First-principles data

With PBE0-D3(BJ), we obtain for gaseous AsCl an As-Cl internuclear separation (center-ligand) of 2.145 Å, a central As atomic charge from intrinsic atomic orbitals of 0.23 e and an atoms-in-molecules (AIM) charge of the central As atom of 0.47 e. With ωB97X-D3(BJ), we obtain for gaseous AsCl2(OEt)⁻ (doublet, anion of: dichloro(ethoxy)arsine) a distance from the arsenic centre to a ligand chlorine atom of 2.473 Å, a r(As-O) of 1.777 Å, a Cl–As–Cl angle of 160 ° and a Cl–As–O valence angle of 90 °. With ωB97X-D3(BJ), we obtain for gaseous AsCl3⁺ (doublet, cation of: arsenic trichloride) a distance from the arsenic centre to a ligand chlorine atom of 2.072 Å, a min ∠Cl-As-Cl of 109 ° and a maximum bond angle θ(Cl-As-Cl) of 110 °. Calculations on gaseous AsClBr⁺ (singlet, cation of: bromochloroarsenic) with ωB97X-D3(BJ) yield a r(As-Cl) of 2.065 Å, a r(As-Br) of 2.204 Å and a Br–As–Cl valence angle of 103 °. Calculations on gaseous AsCl2Br (name: bromodichloroarsine) with ωB97X-D3(BJ) yield a distance from the arsenic centre to a ligand chlorine atom of 2.157 Å, a r(As-Br) of 2.313 Å, a Br–As–Cl valence angle of 99 ° and a Cl–As–Cl angle of 99 °.